Calculated properties

Compound, Case, Theory, Remark, net Rh growth per cycle at 100 °C [atoms/nm²], net Rh growth per cycle at 200 °C [atoms/nm²], net Rh growth per cycle at 300 °C [atoms/nm²]
N2H4-based thermal ALD of rhodium on Rh(100) from the acetylacetonate precursor Rh(C2H4)2(acac), "doses: 10 Pa for 2 s then 100 Pa for 10 s, with 5 s purges, acac: acetylacetonate", a mean-field microkinetic model on optB88-vdW//rev-vdW-DF2 (worse than guessing on published processes), "this model missed its lab check; the model has no sink for the precursor's carbon, so any that stays limits growth; no growth of Rh, with solid C favoured; that may be false, as this functional puts deposition too far uphill", 0.00, 0.00, 0.00